Simulation summary

Within r²SCAN, calcium-vacancy-assisted migration of calcium-site gallium in cubic CaF2 (space group Fm-3m, No. 225) (path: the lowest for long-range travel, charge -1) (remark: not checked against measurements) is found to have a migration barrier of 1.74 eV.

NH2 adsorbed on diamond(111), with one H on each top C atom (coverage 1.14 per nm², intact) was studied in rev-vdW-DF2//r2SCAN+rVV10 (remark: not checked against measurements; at best metastable, as a reacted form is lower in r2SCAN+rVV10), where its binding energy to the surface (negative if bound) equals -0.23 eV.